Calculated properties

- CoN$_{2}$Zr$_{4}$ in Cmcm, #63: r²SCAN bulk modulus 178 GPa